[r2SCAN] TiZn₃Ga₃ (R3̄m): elastic tensor component C11 = 193 GPa, elastic tensor component C12 = 61.7 GPa, elastic tensor component C13 = 41.5 GPa, elastic tensor component C33 = 157 GPa, elastic tensor component C44 = 41.5 GPa, elastic tensor component C14 = 10.5 GPa
[r2SCAN] YPtAgAu (F4̄3m), Au-197 Moessbauer spectrometry: Au quadrupole splitting = 0.00 mm/s
[r2SCAN] Rh5AuIn4 (P4/mmm): DOS at the Fermi level = 0.38 per eV per atom
[r2SCAN+rVV10] RbBeI₃ (C2/m): abs(C_Q) for Be = 0.201 MHz, max. NQR freq. (Be) = 0.108 MHz
[r2SCAN] Ba3ThZr2O9 (P-3m1): shortest Zr–O distance = 2.08 angstrom, shortest Th–O distance = 2.28 angstrom, shortest Ba–O distance = 2.96 angstrom
[HSE06] Y₈PtTe₄S₃ (R3̄m): calculated E_g (with SOC) = 0.00 eV
[r2SCAN] YFe2GeSi (I4mm): volume-normalized absorption cross section of a small nanosphere in water (400–700 nm) = 17 μm²/μm³, volume-normalized absorption cross section of a small nanosphere in water (700–1350 nm) = 6.2 μm²/μm³
[HSE06] RbAlTi₃O₈ (Cm): calculated minimum direct band gap = 4.28 eV, calculated E_g (with SOC) = 4.26 eV
[r2SCAN] CeNi₂Si₂ (I4/mmm): principal EFG component V_zz at the Ni site = 0.51 ×10²¹ V/m², Ni quadrupolar asymmetry parameter η_Q = 0.00, abs(C_Q) for Ni = 2.02 MHz, max. NQR freq. (Ni) = 1.01 MHz, principal EFG component V_zz at the Si site = 2.51 ×10²¹ V/m², Si quadrupolar asymmetry parameter η_Q = 0.00
[r2SCAN] La₆IrAg₅ (Cmmm): elastic tensor component C11 = 77.4 GPa, elastic tensor component C12 = 49.9 GPa, elastic tensor component C13 = 47.4 GPa, elastic tensor component C22 = 83.8 GPa, elastic tensor component C23 = 49.0 GPa, elastic tensor component C33 = 82.2 GPa
[r2SCAN+rVV10] Rb2HgPoS (P21/m): E_f = -0.87 eV/atom
[HSE06] Rb₂PaI₄Cl₂ (C2/m): calculated minimum direct band gap = 3.22 eV
[r2SCAN] Ca₂Cu₃Zn₄Al (P4̄m2): 3d orbital population per Cu atom (occupied states) = 9.8, occupied Cu 3d band center relative to the Fermi level = -3.12 eV, 3d orbital population per Zn atom (occupied states) = 10, occupied Zn 3d band center relative to the Fermi level = -7.46 eV, 3p orbital population per Al atom (occupied states) = 3.3, occupied Al 3p band center relative to the Fermi level = -2.67 eV
[r2SCAN] ScHf2Zn3 (P4/mmm): E_f = -0.28 eV/atom
[r2SCAN] Ti₃NbB₄ (Amm2): interband ε_2 at 0.5 eV = 17, interband ε_2 at 0.75 eV = 15, interband ε_2 at 1 eV = 17, interband ε_2 at 1.25 eV = 16, interband ε_2 at 1.5 eV = 18, interband ε_2 at 2 eV = 19
[r2SCAN] Sr₅Cu₂Ga (I4/mcm): ρ × λ (worst axis) = 38.2 ×10⁻¹⁶ Ω m², spin polarization P of the electric current = 10 %